Computed values

## orthorhombic intermetallic La₂Cu₅Ga₃ (Ibam)
r²SCAN results
volume-normalized absorption cross section of a small nanosphere in water (400–700 nm): 25 μm²/μm³
volume-normalized absorption cross section of a small nanosphere in water (700–1350 nm): 4.6 μm²/μm³